{"compound": "Ca-La-Pt-Cu compound CaLaPtCu", "space_group": "Amm2", "system": "(1 0 0) surface, LaCu-terminated, with CaPt beneath", "method": "r2SCAN", "E_vac − EF [eV]": 2.98}
{"compound": "Tb-Cu-Al compound TbCu₄Al₈", "space_group": "I4/mmm", "system": "(1 0 0) surface, TbAl₄-terminated, with Al beneath", "method": "r2SCAN", "E_vac − EF [eV]": 3.99}
{"compound": "Ni₄GeSi₃", "space_group": "Pm", "system": "(1 0 0) surface, Si-terminated, with 2 Ni beneath", "method": "r2SCAN", "E_vac − EF [eV]": 4.93}
{"compound": "Tb3MnB7", "space_group": "Cmcm", "system": "(010) surface, ending in 2 B over Tb", "method": "r2SCAN", "E_vac − EF [eV]": 3.13}